Calculated properties

## diamond-cubic germanium, substitutional Si impurity paired with a F interstitial, at the measured lattice, charge +1, C1 symmetry, local vibrational mode: the 3rd highest of 4, an asymmetric Ge-Si-Ge stretch
DFT-HSE06 results
harmonic wavenumber for a supercell of 64 lattice sites with single-k-point sampling: 412 cm⁻¹

## fluorinated monoclinic HfO2(001), with 7.6 bridging F per nm², C atom (bonded to 3 C and Ru; one of 2 alike) of intact adsorbed Ru(EtCp)2, coverage 0.95 per nm²
r2SCAN ΔSCF on r2SCAN+rVV10 geometries results
remark: its lab check passed, but had no case like this; one of several forms of this termination; the surface is metastable, as it has a lower form
C 1s binding energy (referenced to the vacuum level of the adsorbate-free surface, calibrated to one measured line): 290.01 eV